DFT results

* LiFeSnPbO6 [R3]: LDA+SOC (remark: doubtful: it includes the strain energy of another functional's geometry) LiFePb2O6–LiFeSn2O6 mixing energy (R3 endmembers as reference) -36.08 meV/atom